Computed values

gas-phase reaction ZrMe3 → ZrMe2 + Me by a collision-limit estimate on PBE0-D3(BJ) (remark: not checked against measurements; a ground state's spin is unsure) => log10 of an upper bound on the high-pressure rate constant in s⁻¹ at 200 °C -17.1, log10 of an upper bound on the high-pressure rate constant in s⁻¹ at 300 °C -11.1, log10 of an upper bound on the high-pressure rate constant in s⁻¹ at 400 °C -7.0
gas-phase reaction CoCl3 → CoCl2 + Cl by a collision-limit estimate on r²SCAN-D4//PBE0-D3(BJ) (remark: not checked against measurements) => log10 of an upper bound on the high-pressure rate constant in s⁻¹ at 200 °C -11.2, log10 of an upper bound on the high-pressure rate constant in s⁻¹ at 300 °C -6.5, log10 of an upper bound on the high-pressure rate constant in s⁻¹ at 400 °C -3.2
gas-phase reaction BBr3(OMe2) → BBr3 + Me2O by a collision-limit estimate on r²SCAN-D4//PBE0-D3(BJ) (remark: not checked against measurements; at the collision or kT/h limit) => log10 of an upper bound on the high-pressure rate constant in s⁻¹ at 200 °C 13.0, log10 of an upper bound on the high-pressure rate constant in s⁻¹ at 300 °C 13.1
gas-phase reaction SeMe(OiPr) → SeMe + OiPr by a collision-limit estimate on CCSD(T)//PBE0-D3(BJ) (remark: not checked against measurements) => log10 of an upper bound on the high-pressure rate constant in s⁻¹ at 200 °C -7.0, log10 of an upper bound on the high-pressure rate constant in s⁻¹ at 300 °C -2.6, log10 of an upper bound on the high-pressure rate constant in s⁻¹ at 400 °C 0.6